DFT results

According to HSEsol, Pd2Ge (palladium germanide) in I4/mmm has a density of states within about 0.4 eV of the Fermi level of 0.268 states/eV per atom.
At the DFT (LDA) level, Sr8ZnBi5 intermetallic in I-4 shows a density of states within about 0.4 eV of the Fermi level of 0.416 states/eV per atom.
According to optB86b-vdW, Co3Pd2CuSe8 (cobalt palladium copper selenide) in R3m has a density of states within about 0.4 eV of the Fermi level of 0.488 states/eV per atom.
At the optB88-vdW level, Cl substituting for Se (next to 3 W) in TaWS2Se2 in R3m (1 in 8) (remark: doubtful: the average over energy may be far from the value at the Fermi level itself, and can even change the other way) shows a density of states within about 0.4 eV of the Fermi level of 0.418 states/eV per atom.
According to DFT-r2SCAN, a N_C center (6-fold site) in Cr3C2 (chromium carbide) in Cmcm (1 of 12 replaced) has a density of states within about 0.4 eV of the Fermi level of 0.740 states/eV per atom.
According to DFT-HSE06, a neutral V vacancy (12-fold site) in Ti5V8 in R-3m (52-atom cell) has a density of states within about 0.4 eV of the Fermi level of 0.968 states/eV per atom.
At the DFT-PBEsol level, Ni substituting for Pt in Ir3Pt in I4/mmm (1 in 8) shows a density of states within about 0.4 eV of the Fermi level of 1.106 states/eV per atom.
At the DFT-PBEsol level, Sn substituting for Po in Hg2PoTe in P4/mmm (1 in 8) shows a density of states within about 0.4 eV of the Fermi level of 0.525 states/eV per atom.
According to DFT-HSE06, a Va_Co⁰ center in SrCo6S8 (strontium cobalt sulfide) in R-3 (30-atom supercell) (remark: doubtful: the average over energy may be far from the value at the Fermi level itself, and can even change the other way) has a density of states within about 0.4 eV of the Fermi level of 0.198 states/eV per atom.
According to DFT (LDA), Te substituting for B in Ta3B2 in P4/mbm (1 in 12) has a density of states within about 0.4 eV of the Fermi level of 0.274 states/eV per atom.
At the vdW-DF2 level, Ag6Sn5 intermetallic in C2/c shows a density of states within about 0.4 eV of the Fermi level of 0.379 states/eV per atom.
At the DFT-PBEsol level, a Fe_Ni center in Ru3IrNiAl5 intermetallic in P4mm (1 of 4 replaced) shows a density of states within about 0.4 eV of the Fermi level of 0.543 states/eV per atom and a spin polarisation near the Fermi level of -6.15 %.
At the DFT-PBEsol level, Br substituting for Te (7-fold site) in Sc7Si2Te2 in Imm2 (1 in 6) shows a density of states within about 0.4 eV of the Fermi level of 1.022 states/eV per atom.
At the DFT (LDA) level, an Al_Pt center in MnP-type PtSi (1 of 16 replaced) (remark: doubtful) shows a density of states within about 0.4 eV of the Fermi level of 0.270 states/eV per atom.
According to r2SCAN+D3(BJ)+SOC, MgLa3Ag4 intermetallic in P4/mmm has a density of states within about 0.4 eV of the Fermi level of 0.843 states/eV per atom.
According to DFT-HSE06, Rh substituting for In in PtIn2 in Fm-3m (1 in 16) (remark: doubtful) has a density of states within about 0.4 eV of the Fermi level of 0.286 states/eV per atom.
At the DFT-r2SCAN level, a Va_Ni⁰ center in Y2RuNi intermetallic in Fm-3m (32-atom supercell) shows a density of states within about 0.4 eV of the Fermi level of 0.535 states/eV per atom.
At the HISS level, Ge5Si2C in Pm shows a density of states within about 0.4 eV of the Fermi level of 0.034 states/eV per atom.
According to v2-sregTM, a neutral Zr vacancy in MgZrGa6 in P4/mmm (32-atom cell) has a density of states within about 0.4 eV of the Fermi level of 0.388 states/eV per atom.
At the DFT-HSE06 level, AlGe13C2 in Cm (middle pair) shows a density of states within about 0.4 eV of the Fermi level of 0.130 states/eV per atom.
At the DFT (LDA) level, Hf5Si3 (hafnium silicide) in P63/mcm shows a density of states within about 0.4 eV of the Fermi level of 0.493 states/eV per atom.
According to HSE12s, AgSbTe2 in P-3m1 has a density of states within about 0.4 eV of the Fermi level of 0.433 states/eV per atom.
At the MS0 level, a Va_Nb⁰ center in TiNbAl2 intermetallic in P4/mmm (32-atom supercell) shows a density of states within about 0.4 eV of the Fermi level of 0.594 states/eV per atom.
At the DFT-r2SCAN level, a W_Si center in Ta2Si (tantalum silicide) in I4/mcm (1 of 8 replaced) shows a density of states within about 0.4 eV of the Fermi level of 0.645 states/eV per atom.